We ran PBEsol, harmonic on the yttrium technetium silicide YTcSi (P4/nmm) (element: Y) and found that its PBEsol rms displacement of Y along one axis at 298 K is 0.091 Å.